We ran GGA-PBEsol on ordered TiSi0.625Ge0.375 (Pm) and found that its enthalpy of formation is -0.62 eV atom⁻¹.